First-principles data

HSE06 gives a (110)-oriented surface of AuGa₂LaPt (space group P4/nmm, No. 129) (slab thickness = 8.7 Å) a work function of 3.87 eV.
N12 predicts that the (100) surface of Ca2Pt2Sn (space group Immm) (8.9 Å film) has a work function of 3.36 eV.
vdW-DF-cx gives the (10-11) surface of In2Sn7 (space group P-31m) (8.5 Å film) a work function of 3.85 eV.
LDA+SOC predicts that a (001)-oriented surface of InSn₂ (space group I4/mmm, No. 139) (slab thickness = 14.7 Å) has a work function of 4.28 eV.
vdW-DF2 gives a (100)-oriented surface of NNi₂Si₂Sr (space group I4/mmm, No. 139) (slab thickness = 7.6 Å) a work function of 3.85 eV.
rVV10 gives a sheet of NbCrS5 (space group P21/m) (1 layer) a work function of 5.06 eV.
HSE06 predicts that a (110)-oriented surface of CuMg₂Sc₃ (space group P4/mmm, No. 123) (slab thickness = 4.6 Å) has a work function of 3.24 eV.
HISS gives the (010) surface of Ta11W (space group Cmmm) (20.8 Å film) a work function of 5.05 eV.
LDA predicts that a (100)-oriented surface of Ge₂Ir₂La (space group P4/nmm, No. 129) (slab thickness = 6.4 Å) has a work function of 4.17 eV.
PBEsol gives the (001) surface of NiSe (space group P42/mnm) (10.7 Å film) a work function of 4.94 eV.
MS0 predicts that a (101)-oriented surface of AgF₂ (space group I4/mcm, No. 140) (slab thickness = 6.1 Å) has a work function of 6.79 eV.
HSE06 gives a (100)-oriented surface of AlNi₇ (space group I4/mmm, No. 139) (slab thickness = 3.5 Å) (remark: doubtful: the cells may be in different spin or electronic states, so their differences needn't come from the stated change) a work function of 4.58 eV.
r²SCAN+rVV10 gives a (110)-oriented surface of Co₃Mn₄Ni (space group P4/mmm, No. 123) (slab thickness = 10.0 Å) a work function of 4.41 eV.
PBEsol gives a (010)-oriented surface of Ge₄IrRh (space group I4₁/amd, No. 141) (slab thickness = 8.3 Å) a work function of 4.73 eV.
PBEsol gives the (001) surface of Mn2Co (space group I41/amd) (10.4 Å film) (remark: not the ground state; doubtful: the cells may be in different spin or electronic states, so their differences needn't come from the stated change) a work function of 4.64 eV.
HSE06 predicts that a (100)-oriented surface of AgLaNiSi₂ (space group P4/nmm, No. 129) (slab thickness = 4.2 Å) (remark: doubtful) has a work function of 2.95 eV.